When monoclinic CaAu₂(SO₄)₄ (space group C2/m) is calculated with DFT (r2SCAN), the band center of the strongest IR absorption is 860 cm⁻¹, the intensity of the strongest IR band is 5073 km/mol, the total intensity of the IR-active modes is 14724 km/mol and the ω_LO,max is 1351 cm⁻¹.
When tetragonal ZnIn₂SnP₄ (space group I-42m) is calculated with DFT (r2SCAN), the band center of the strongest IR absorption is 303 cm⁻¹, the intensity of the strongest IR band is 1614 km/mol, the total intensity of the IR-active modes is 2795 km/mol and the ω_LO,max is 348 cm⁻¹.
We ran r2SCAN+rVV10 and r2SCAN on monoclinic PtGeS₄ (space group C2/m) and found that its band center of the strongest IR absorption is 275 cm⁻¹, its intensity of the strongest IR band is 358 km/mol, its total intensity of the IR-active modes is 1455 km/mol and its ω_LO,max is 354 cm⁻¹.
We ran r2SCAN+U and HSE06 on monoclinic Sr₂CrWO₆ (space group P2₁/c) and found that its band center of the strongest IR absorption is 609 cm⁻¹, its intensity of the strongest IR band is 1930 km/mol, its total intensity of the IR-active modes is 12270 km/mol and its ω_LO,max is 764 cm⁻¹.